First-principles data

| crystal | space group | system | functional | volume [Å³ per atom] |
|---|---|---|---|---|
| Li2Hg2AlP3 | No. 44 | - | r2SCAN meta-GGA | 19 |
| Pt2H | Cmm2 | - | r2SCAN+rVV10 | 12 |
| Na3TlSe | No. 129 | spin-unpolarized | r2SCAN+rVV10 | 26 |
| Pt2CuAg | P-3m1 | - | DFT (PBEsol) | 15 |